Computed values

We ran GGA-PBEsol on La3Fe2Ge2 (space group Immm) and found that its calculated VBM–CBM gap is 0.00 eV.
When BaAg2TiSSe3 (space group Cm, no. 8) is calculated with GGA-PBEsol, the formation energy is -0.94 eV atom⁻¹.
We ran TM on W3ZrS7Te (space group P3m1) (remark: doubtful: the average over energy may be far from the value at the Fermi level itself, and can even change the other way) and found that its average DOS within approximately ±0.4 eV of the Fermi level is 0.160 states/eV per atom.
We ran MACE-MPA-0 (machine-learned potential) on Zr3PtNiAgAl3 (space group P-62m, no. 189) and found that its bulk modulus is 122 GPa.
We ran r²SCAN on TaV3O8 (space group R-3, no. 148) (in the unit cell of TaIr3O8) and found that its transverse elastic wave velocity in the polycrystal is 2.751 km s⁻¹ and its Debye temperature derived from elastic moduli is 430.6 K.
When Ti4MnAg3 (space group P4/mmm, no. 123) is calculated with LDA (remark: doubtful), the average volume per atom is 15.1 A^3/atom.
When Nb2MoSe2Te4 (space group P3m1, no. 156) is calculated with rev-vdW-DF2, the formation energy is -0.45 eV atom⁻¹.
We ran SCAN on SrBi2O6 (space group P-31m, no. 162) (at 5 GPa) and found that its calculated VBM–CBM gap is 2.02 eV. In the lab, SrBi2O6 (P-31m) at ambient pressure shows an optical gap of 2.0 eV (diffuse reflectance).
We ran TASK on filled beta-cristobalite-type CsTaN2 and found that its median optical excitation energy is 6.564 eV.
When Sr2CrNbO6 (space group C2/m, no. 12) (FM spin arrangement) is calculated with GGA-PBEsol, the electron effective mass is 0.56 mₑ.
We ran HSE on Pb2Hg2S3Te (space group Amm2, no. 38) and found that its ρ is 6.891 g cm⁻³, its avg. NN distance rNN is 2.682 Å, its unit-cell edge length a is 4.296 Å, its lattice parameter b is 10.11 Å, its c is 11.54 Å and its mean distance d_avg of the 4 nearest atoms from the Hg site is 2.760 Å.
When EuLiP (space group P63/mmc) is calculated with PET-OMat-S (machine-learned potential), the Voigt–Reuss–Hill shear modulus is 40.26 GPa, the aggregate Young's modulus Y (VRH) is 93.43 GPa, the elastic stiffness coefficient c11 is 106.8 GPa, the elastic stiffness coefficient c12 is 18.36 GPa, the elastic stiffness coefficient c13 is 23.27 GPa and the elastic stiffness coefficient c33 is 73.68 GPa.
We ran SCAN+rVV10 on Al5As3Se3 (space group Pmm2, no. 25) (at 1 GPa) and found that its hole effective mass (harmonic mean over directions) is 0.936 mₑ.
When NaLi5O6 (space group R32, no. 155) is calculated with r²SCAN, the unit-cell edge length a is 5.619 Å, the c is 11.90 Å, the ρ is 2.354 g cm⁻³ and the avg. NN distance rNN is 1.783 Å.
We ran GGA-PBEsol on Ti2Cr2AlC3 (space group P63/mmc, no. 194) and found that its net spin moment is 0.23 Bohr magnetons per atom.
We ran GGA-PBEsol on AgTeS2 (space group Pmn21) (at 1 GPa) and found that its average DOS within approximately ±0.2 eV of the Fermi level is 0.247 states/eV per atom.